First-principles data

hydroxylated α-cristobalite SiO2(101) with 4.9 single silanols per nm², reaction O-Fe(iPr-amd)* + NH3 → O-Fe(NH2)* + HiPr-amd (co-reactant's ligand exchange; following O-H* + Fe(iPr-amd)2 → O-Fe(iPr-amd)* + HiPr-amd; the grafted Fe is bonded to one O and one OH of the surface; iPr-amd = N,N'-diisopropylacetamidinato), surface cell area 1.63 nm² / r2SCAN+rVV10 / ZPE(TS) − ZPE(adsorbed state): -0.13 eV / ΔZPE of the transition state relative to the separated reactants: -0.04 eV / change in zero-point energy on adsorption, before reaction: 0.10 eV / zero-point vibrational contribution to the energy of reaction, from isolated reactants to isolated products: 0.06 eV
otherwise saturated H/Si(001)-(2×1) surface, reaction Ga(CH3)2* + H* → GaCH3* + CH4(g) (elimination from an adsorbed fragment; the group's CH3 leaves with the other site's H, and its Ga atom bonds to that site) at the two atoms of one dimer (Si-Ga(CH3)2 and Si-H), 2.36 nm² surface cell / r2SCAN+rVV10 / zero-point energy correction to the activation energy: -0.04 eV / zero-point correction to ΔE_rxn to the separated products: 0.04 eV
Ge(110):F (1 F per top Ge), etch step (*Ge)GeF3 + HF(g) → *GeH + GeF4(g) (HF breaking the last Ge-Ge back bond; once the site has reacted with 2 F2), 1.36 nm² supercell / r2SCAN+rVV10 / zero-point vibrational energy (ZPVE) correction to the barrier height from the adsorbed state: -0.12 eV / ZPE(TS) − ZPE(separated reactants): -0.06 eV / change in zero-point energy upon adsorption, before reaction: 0.06 eV
β-Si3N4(0001) with OH and NH coverages of 6.0 and 6.0 nm⁻², etch step (*N)2(*NH)Si(OH) + HF(g) + NH3(g) → (*N)(*NH)SiF(OH) + *NH + NH3(g) (HF breaking the Si-N back bond (to *N), with NH3 as the proton's relay), 1.50 nm² supercell / r2SCAN+rVV10 (remark: a proton is already shared or passed in the adsorbed state; the saddle covers only a later part of the step; the surface is metastable, as it has a lower form) / zero-point vibrational energy (ZPVE) correction to the barrier height from the adsorbed state: -0.06 eV